Simulation summary

MACE-MPA-0 (machine-learned potential) predicts that SrZrO3 (space group Pnma) has a formation energy of -3.4 eV atom⁻¹. When it is measured, the formation enthalpy is -1767.3 kJ/mol (298 K).

SevenNet-l3i5+D3(BJ) (machine-learned potential) predicts that h-ScN (space group P63/mmc) has a formation energy of -1.9 eV atom⁻¹. As measured, ScN (Fm-3m) has a formation enthalpy of -284.5 kJ/mol (single crystal, 298 K).

SevenNet-l3i5 (machine-learned potential) predicts that trigonal Ag$_{3}$Bi$_{2}$SbSe$_{6}$ (space group P$\bar{3}$m1, trigonal) has a formation energy of -0.2 eV atom⁻¹.

DFT (PBE) predicts that monoclinic C$_{3}$SiZr$_{2}$ (space group Cm, monoclinic) (remark: doubtful: it includes the strain energy of another functional's geometry) has a formation energy of 0.3 eV atom⁻¹.